Computed values

- SrSi2 (space group P4132): SevenNet-0 (machine-learned potential) lowest optical phonon at the zone centre (negative if imaginary) 36.01 cm⁻¹
- AuGaSe2 (space group P-3m1): PET-OMat-S (machine-learned potential) lowest optical phonon at the zone centre (negative if imaginary) 51.63 cm⁻¹
- intermetallic NaCa (space group P4/mmm), cell parameters taken from SrCa: SevenNet-0 (machine-learned potential) lowest optical phonon at the zone centre (negative if imaginary) 65.86 cm⁻¹
- 413 MAX phase AlTi4N3, (0001)-plane biaxial strain: -1%: GFN1-xTB (tight binding) lowest optical phonon at the zone centre (negative if imaginary) 56.92 cm⁻¹
- Sr2SeCl2 (space group Ibam): PET-MAD-S 1.6+D3(BJ) (machine-learned potential) lowest optical phonon at the zone centre (negative if imaginary) -53.87 cm⁻¹
- lead tin mercury telluride Pb2SnHgTe4 (space group P4/mmm): GGA-PBEsol lowest optical phonon at the zone centre (negative if imaginary) 10.80 cm⁻¹
- intermetallic Ni5Au2 (space group C2/m): MACE-MPA-0 (machine-learned potential) lowest optical phonon at the zone centre (negative if imaginary) 79.64 cm⁻¹
- Tl2OsCl3Br3 (space group Fmm2): MACE-MPA-0 (machine-learned potential) lowest optical phonon at the zone centre (negative if imaginary) -25.65 cm⁻¹
- cesium lutetium tantalum oxide Cs2LuTa2O8 (space group P4/mmm): SevenNet-0 (machine-learned potential) lowest optical phonon at the zone centre (negative if imaginary) -134.6 cm⁻¹
- lutetium tantalate (space group P-4m2): MACE-MPA-0 (machine-learned potential) lowest optical phonon at the zone centre (negative if imaginary) -123.7 cm⁻¹
- LuAuSn (space group F-43m), at 3 GPa: MACE-MPA-0 (machine-learned potential) lowest optical phonon at the zone centre (negative if imaginary) 121.9 cm⁻¹
- sodium lanthanum titanate (space group I-42m), (001)-plane biaxial strain: -2.4%: GGA-PBEsol lowest optical phonon at the zone centre (negative if imaginary) -105.3 cm⁻¹, mean electronic relative permittivity 6.597, long-wavelength refractive index (mean over directions) 2.568, birefringence (extraordinary less ordinary index) -0.029
- HfMo2N3 (space group P-3m1): PET-OMat-S (machine-learned potential) lowest optical phonon at the zone centre (negative if imaginary) 107.5 cm⁻¹
- Sr4RhTaO8 (space group C2/m): GGA-PBEsol lowest optical phonon at the zone centre (negative if imaginary) -121.3 cm⁻¹
- Fe2PtNi (space group Pmm2): EAM (force field) lowest optical phonon at the zone centre (negative if imaginary) 73.32 cm⁻¹
- YAl2N3 (space group P3m1): GGA-PBEsol lowest optical phonon at the zone centre (negative if imaginary) 76.48 cm⁻¹
- Ba2SnTiO6 (space group Fm-3m), +1% biaxial strain in the (001) plane: GGA-PBE lowest optical phonon at the zone centre (negative if imaginary) 108.1 cm⁻¹, mean electronic relative permittivity 5.370, long-wavelength refractive index (mean over directions) 2.317, birefringence (extraordinary less ordinary index) 0.001
- indium aluminum selenide InAlSe3 (space group P6_3/mmc): SevenNet-l3i5 (machine-learned potential) lowest optical phonon at the zone centre (negative if imaginary) -65.06 cm⁻¹
- iron platinum phosphide FePtP (space group P-62m): SevenNet-l3i5 (machine-learned potential) lowest optical phonon at the zone centre (negative if imaginary) -123.3 cm⁻¹
- cobalt nickel silicide Co3Ni2Si10 (space group Immm): GFN1-xTB (tight binding) lowest optical phonon at the zone centre (negative if imaginary) -50.62 cm⁻¹
- B2 NiAl (space group Pm-3m), +1.6% biaxial strain in the (111) plane: EAM (force field) lowest optical phonon at the zone centre (negative if imaginary) 302.0 cm⁻¹
- coccinite (mercuric iodide): PBE+D3(BJ) lowest optical phonon at the zone centre (negative if imaginary) 14.17 cm⁻¹
- calcium cadmium phosphide CaCd2P2 (space group P-3m1), 6 GPa: GGA-PBEsol lowest optical phonon at the zone centre (negative if imaginary) 88.78 cm⁻¹
- SnGeO4 (space group F-43m): r²SCAN lowest optical phonon at the zone centre (negative if imaginary) -132.8 cm⁻¹
- Pb2SSe (space group R-3m), +1.5% biaxial strain in the (0001) plane, other dimensions held: GGA-PBE lowest optical phonon at the zone centre (negative if imaginary) -29.97 cm⁻¹
- boron nitride (space group Fmm2), (010)-plane biaxial strain: +2.4%: DFT-LDA lowest optical phonon at the zone centre (negative if imaginary) 742.4 cm⁻¹
- Au2In3Al (space group Cmmm): PET-OMat-S (machine-learned potential) lowest optical phonon at the zone centre (negative if imaginary) 30.51 cm⁻¹
- SnSi5Ge6 (space group C2), (010)-plane biaxial strain: +1%: GGA-PBEsol lowest optical phonon at the zone centre (negative if imaginary) 72.49 cm⁻¹
- t-zirconium dioxide: r²SCAN lowest optical phonon at the zone centre (negative if imaginary) 102.9 cm⁻¹, mean electronic relative permittivity 5.075, long-wavelength refractive index (mean over directions) 2.253, birefringence (extraordinary less ordinary index) -0.130; vs measured: electronic permittivity 4.9 (tetragonal, average over directions); ZrO2 (phase not stated): size of the birefringence 0.07; ZrO2 (tetragonal, P42/nmc): refractive index 2.05 (film, visible region, approximate)
- ferroelectric lithium tantalate: GGA-PBE lowest optical phonon at the zone centre (negative if imaginary) 138.5 cm⁻¹
- titanium nitride, uniaxially strained by -0.75% along [111]: GGA-PBEsol lowest optical phonon at the zone centre (negative if imaginary) 538.9 cm⁻¹
- hafnium palladium silicide HfPdSi (space group Pnma), 15 GPa: PET-MAD-S 1.6+D3(BJ) (machine-learned potential) lowest optical phonon at the zone centre (negative if imaginary) 123.4 cm⁻¹